compound; symmetry; system; method; lowest optical-branch frequency at the BZ center (negative for an imaginary mode) [cm⁻¹]
Al2LaPt2Zn; P-3m1; on the lattice of MgLaPt2Al2; HSE06; 57.58